DFT results

## hafnium triselenide, neutral vacancy on the Hf sublattice (V_Hf) in a sheet, supercell size: 32 atoms, chemical potential limit: Hf-rich
TM results
remark: doubtful: it includes the strain energy of another functional's geometry
formation energy: 6.74 eV

## CaAu6Ga2 [P-31m], neutral Ga vacancy, 27-atom cell, from the pure elements
r2SCAN results
formation energy: 0.86 eV

## CaGeO3 [R-3], neutral Ge vacancy, 40-atom cell, from the pure elements
MS1 results
remark: doubtful: it includes the strain energy of another functional's geometry
formation energy: 10.06 eV

## LiOH [P4/nmm], neutral O vacancy, 24-atom cell, from the pure elements
rVV10 results
formation energy: 4.31 eV

## Ca2Pd2Cu4P5 [I4/mmm], neutral vacancy on the Pd sublattice (V_Pd), pure-element reservoirs, 26-atom supercell
MS0 results
remark: doubtful: it includes the strain energy of another functional's geometry
formation energy: 0.69 eV

## RbMg4P2As [P4/mmm], neutral Mg vacancy, 32-atom cell, from the pure elements
LDA results
remark: doubtful: it includes the strain energy of another functional's geometry
formation energy: 3.30 eV

## ordered Cd0.625Zn0.375Se0.25Te0.75 [R3m], neutral vacancy on the Zn sublattice (V_Zn) (next to 3 Se and 1 Te), pure-element reservoirs, 48-atom supercell
PBEsol results
formation energy: 2.22 eV

## Ga7N2P2As3 [P1], neutral P-on-N antisite (site 1 of 2), 28-atom cell, from the pure elements
rMS-RPBEl results
remark: doubtful: it includes the strain energy of another functional's geometry
formation energy: -0.82 eV

## Cs4TlBi3 [Pmm2], neutral Tl-on-Bi antisite (site 2 of 3), 32-atom cell, from the pure elements
HSE06 results
remark: doubtful: it includes the strain energy of another functional's geometry
formation energy: 1.28 eV

## VPdS2 [P-6m2], neutral vacancy on the S sublattice (v_S), pure-element reservoirs, 36-atom supercell
HSE06 results
remark: doubtful: it includes the strain energy of another functional's geometry
formation energy: 3.24 eV

## ordered In0.8Al0.2P0.8Sb0.2 [Imm2], neutral Sb-on-P antisite (Sb_P) (site 4 of 4), pure-element reservoirs, 30-atom supercell
HSE06 results
remark: doubtful: it includes the strain energy of another functional's geometry
formation energy: 0.66 eV

## Zr6NbC7 [R-3m], neutral Zr vacancy (site 2 of 3), 42-atom cell, from the pure elements
rev-vdW-DF2 results
remark: doubtful: it includes the strain energy of another functional's geometry
formation energy: 8.34 eV